Computed values

formula	space group	case	theory	remark	result
W-Al compound WAl₄	Cm, #8	substitutional Sb on the W site (11-fold site), on 1 of 6 sublattice sites	hybrid DFT (HSE06)	doubtful: it includes the strain energy of another functional's geometry	energy of substitution 2.75 eV
HfNi2Si2	I4/mmm	Ag substituting for Hf, 1 in 5	hybrid DFT (HSE06)	doubtful: it includes the strain energy of another functional's geometry	energy of substitution 3.75 eV
AlB2PAs2	Imm2	(100) surface, 5.3 Å film	DFT (r2SCAN)	-	mean nearest-neighbour (NN) spacing 2.048 angstrom; separation of the film's two opposite outermost atomic planes 4.032 angstrom; minimum atomic pair distance r_min 1.907 angstrom
Ti-Mo compound TiMo₃	Immm, #71	-	DFT (PBEsol)	-	volume 15.3 Å³ per atom
aluminum vanadium oxide Al₂V₂O₇	C2/c, #15	(001) surface, 9.7 Å thick	MACE-MPA-0 (machine-learned potential)	-	surface formation energy 0.81 J m-2
Ti-V-Nb-Cr compound Ti₂VNb₂Cr₂	C2/m, #12	-	DFT (LDA)	-	DOS near E_F (about ±0.4 eV) 1.371 states/eV per atom
antiperovskite Ni₃InN	-	substitutional Cd on the In site, on 1 of 8 sublattice sites	optPBE-vdW	-	DOS near E_F (about ±0.4 eV) 0.550 states/eV per atom
In₄GaAs₄Sb	Imm2, #44	-	GAM	-	calculated band gap 0.00 eV
barium palladium gold germanide BaPdAuGe₂	Cmme, #67	substitutional Sr on the Ba site, on 1 of 6 sublattice sites	vdW-DF3-opt2	doubtful: it includes the strain energy of another functional's geometry	energy of substitution -0.03 eV
lutetium cobalt hydride LuCoH₃	Cmcm, #63	(100) surface, 3.5 Å thick	DFT (r2SCAN)	-	E_vac − E_CBM 2.19 eV
HfNb2Si2	-	(100) film, about 10 Å thick (on the ordered crystal's own axes), with Ti for the outermost Nb	DFT (PBEsol)	-	workfunction 4.08 eV
Ti-W-Mn compound TiW₂Mn	F4̄3m, #216	(110) surface, 8.6 Å thick	PBEsol+DMFT	-	largest screened d-shell local moment in the paramagnetic phase 1.726 μ_B; largest instantaneous d-electron local moment 2.636 μ_B; ratio of the quasiparticle effective mass to the band mass 1.764
barium magnesium phosphide BaMg₂P₂	I4/mmm, #139	substitutional Si on the P site, on 1 of 18 sublattice sites	DFT (r2SCAN)	-	energy of substitution 2.71 eV
Nb3Au	Pm-3n	Ge substituting for Au, 1 in 8	DFT (r2SCAN)	-	unit-cell parameter a 5.211 angstrom; ⟨d⟩ from the doped site to its 12 NNs 2.849 angstrom; relative change in volume per atom -0.351 %
MgInVCl6	P312	-	DFT (PBEsol)	-	DOS near E_F (about ±0.2 eV) 0.703 states/eV per atom; degree of spin polarisation around E_F 100 %; VRH shear modulus G 9.44 GPa; polycrystalline Young's modulus (Hill) 24.36 GPa; elastic stiffness c11 47.04 GPa; elastic stiffness c12 20.29 GPa
magnesium silver aluminum telluride Mg₂AgAlTe₄	I4̄2m, #121	-	DD-PBE0	-	calculated maximum bandgap in the neighbourhood of the Fermi energy 2.791 eV; calculated HOMO-LUMO energy gap ΔE_HL 2.791 eV
Sr₂Zn₂Sb₂O	P6₃/mmc, #194	-	DFT (PBEsol)	-	calculated maximum bandgap in the neighbourhood of the Fermi energy 0.534 eV; calculated HOMO-LUMO energy gap ΔE_HL 0.534 eV
V-Ir-Zn compound VIr₂Zn	P4/mmm, #123	(110) surface, 9.9 Å thick	HSEsol	doubtful: it includes the strain energy of another functional's geometry	surface formation energy 2.80 J m-2
Mg-Ga compound Mg₃Ga	P6̄m2, #187	(112̄0) surface, 7.9 Å thick	DFT (LDA)	-	workfunction 3.72 eV
In₃PAsSb	Pm, #6	-	PET-MAD-S 1.6+D3(BJ) (machine-learned potential)	-	formation energy from the elements -0.28 eV/atom
Ti-Mo-Pd compound Ti₂MoPd	Fm3̄m, #225	(110) surface, 11.0 Å thick	hybrid DFT (HSE06)	-	workfunction 4.45 eV
Ta-Nb-Ru-Co compound TaNbRu₅Co	P4/mmm, #123	-	DFT (r2SCAN)	-	unit-cell parameter a 3.843 angstrom; unit-cell parameter c 7.623 angstrom
rock-salt GaN	Fm-3m	Br substituting for N, 1 in 27	hybrid DFT (HSE06)	doubtful: it includes the strain energy of another functional's geometry	energy of substitution 5.68 eV
Ti₆C₅O	C2/m, #12	-	PBEsol+DMFT	-	calculated band gap 0.00 eV